First-principles data

compound, space group, theory, remark, effective mass of electrons [m_e]
K2RbYI6, R3, r²SCAN, doubtful: two programs disagree under PBEsol, 3.43